DFT results

Task: estimate the PET-MAD-S 1.6 (machine-learned potential) result for Zn$_{4}$Cd$_{2}$Te$_{5}$Se [#8].
Answer: formation energy -0.61 eV/atom

Q: What does r²SCAN+D3(BJ) give for ZrSe$_{5}$ [#63] (ε_[001] = -0.8%, uniaxial)?
A: The lattice constant a is 3.710 Å, the lattice constant b is 13.79 Å, the lattice constant c is 12.24 Å, the density is 5.152 g/cm³, the mean distance to the nearest neighbour is 2.543 Å and the shortest distance from Zr to its first shell of neighbours is 2.729 Å.

Task: estimate the HSE06+D3 result for Mg$_{2}$ClI$_{3}$ [#6].
Answer: calculated band gap 4.41 eV

Q: What does r²SCAN+D4 give for RbCl2 [I4/mmm] (remark: without LO-TO splitting)?
A: The highest zone-center phonon frequency is 353 cm-1.

Q: What does GFN1-xTB (tight binding) give for Ga3AlAs4 [Cm] (remark: without LO-TO splitting)?
A: The highest zone-center phonon frequency is 344 cm-1.

Task: estimate the rev-vdW-DF2 result for SrRhGe3 [I4mm] (at 7.5 GPa).
Answer: calculated band gap 0.00 eV

Task: estimate the DFT-PBEsol result for SnGeS$_{2}$ [#8].
Answer: bulk modulus 49 GPa

Q: What does r²SCAN+D3(BJ) give for Br$_{3}$F [#36] (pressurized to 6 GPa)?
A: The volume is 21.6 Å³/atom.